r²SCAN+U predicts that GaCrRuO6 in P42nm has a mean Bader effective charge QB of Ga of 2.05 e, a mean Bader effective charge QB of Cr of 2.09 e, a mean Bader effective charge QB of Ru of 2.21 e and a mean Bader effective charge QB of O of -1.06 e.